Task: estimate the r2SCAN+rVV10 result for the reaction Ru(chd)(CO)3 → Ru(chd)(CO)2* + CO (Ru(chd)(CO)3 = tricarbonyl(1,3-cyclohexadiene)ruthenium) at a full inhibitor layer of acetic acid (bound by AcOH + OH* → C2H3O2* + H2O; 3.4 per nm²), less one molecule per cell, on a-SiO2 (4.1 OH/nm²) (surface cell area 1.45 nm²) (remark: one patch of a glass that a learned potential made; the slab has a lower form).
Answer: net Bader charge of the reacting O atom at the TS -1.67 e, net Bader charge of the reacting Ru atom at the TS 0.80 e and net Bader charge of the reacting C atom at the TS 1.19 e

Task: estimate the r2SCAN+rVV10 result for the reaction O-H* + MoF6 → O-MoF5* + HF at a full inhibitor layer of butylphosphonic acid (bound by BuPO3H2 + OH* → PC4H10O3* + H2O; 5.4 per nm²), less one molecule per cell, on a-Al2O3 (7.2 OH/nm²) (surface cell area 1.11 nm²) (remark: one patch of a glass that a learned potential made; the reference layer relaxed to a lower form; the slab has a lower form).
Answer: net Bader charge of the reacting O atom at the TS -1.21 e, net Bader charge of the reacting H atom at the TS 0.68 e, net Bader charge of the reacting Mo atom at the TS 3.11 e and net Bader charge of the reacting F atom at the TS -0.72 e

Task: estimate the r2SCAN+rVV10 result for the reaction O-H* + Hf(NMe2)4 → O-Hf(NMe2)3* + HNMe2 (first ligand exchange) on a-HfO2 with 6.7 OH/nm² (1.19 nm² supercell) (remark: one patch of a glass that a learned potential made).
Answer: net Bader charge of the reacting O atom at the saddle point -1.34 e, net Bader charge of the reacting H atom at the saddle point 0.57 e, net Bader charge of the reacting Hf atom at the saddle point 2.51 e and net Bader charge of the reacting N atom at the saddle point -1.24 e

Q: What does r2SCAN+rVV10 give for the reaction SiMe3(NMe2) → SiMe3* + NMe2* (SiMe3(NMe2) = (dimethylamino)trimethylsilane) on a-InGaZnO4 (6.9 OH/nm²) (surface cell area 1.16 nm²) (remark: one patch of a glass that a learned potential made; the slab has a lower form)?
A: The net Bader charge of the reacting O atom at the TS is -1.37 e, the net Bader charge of the reacting Ga atom at the TS is 1.93 e, the net Bader charge of the reacting Si atom at the TS is 2.97 e and the net Bader charge of the reacting N atom at the TS is -1.39 e.

Q: What does r2SCAN+rVV10 give for the reaction [C4H9O3P]H* + MoCl5 → [C4H9O3P]MoCl4* + HCl at a full inhibitor layer of butylphosphonic acid (bound by BuPO3H2 + OH* → PC4H10O3* + H2O; 4.7 per nm²) on a-Ta2O5 (4.7 OH/nm²) (surface cell area 1.27 nm²) (remark: an unconfirmed saddle; one patch of a glass that a learned potential made; the slab has a lower form)?
A: The net Bader charge of the reacting O atom at the TS is -1.34 e, the net Bader charge of the reacting H atom at the TS is 0.53 e, the net Bader charge of the reacting Mo atom at the TS is 2.17 e and the net Bader charge of the reacting Cl atom at the TS is -0.47 e.